DFT results

crystal  space group  system  method  remark  substitutional energy [eV]
V3Cr4  R-3  Sn substituting for V, 1 in 12  r²SCAN+SOC  doubtful: it includes the strain energy of another functional's geometry  1.4
B2 InRh  -  Sn on the In site (Sn_In), substituted fraction x = 1/16  MS-PBEl  doubtful: it includes the strain energy of another functional's geometry  0.1
BaIrNiZn  R3m  Ga on the Zn site (Ga_Zn), substituted fraction x = 1/8  DFT-PBEsol  -  -0.5
Ag2BaIn2Mg  C2/m  Rb on the Ba site (Rb_Ba), substituted fraction x = 1/4  DFT (LDA)  doubtful: it includes the strain energy of another functional's geometry  1.3
BaCaHf2O6  Imm2  Cl on the O site (Cl_O) (site 2 of 3), substituted fraction x = 1/18  DFT (LDA)  doubtful: it includes the strain energy of another functional's geometry  4.9
NbW4Zr  F-43m  Hf on the Zr site (Hf_Zr), substituted fraction x = 1/4  BLYP  doubtful: it includes the strain energy of another functional's geometry  -0.1
SO3  P21/c  H substituting for O (site 1 of 3), 1 in 24  DFT (LDA)  doubtful: it includes the strain energy of another functional's geometry  2.7
MgSe3TeZn3  R3m  Cu on the Zn site (Cu_Zn) (site 3 of 3), substituted fraction x = 1/12  hybrid DFT (HSE06)  doubtful: it includes the strain energy of another functional's geometry  1.3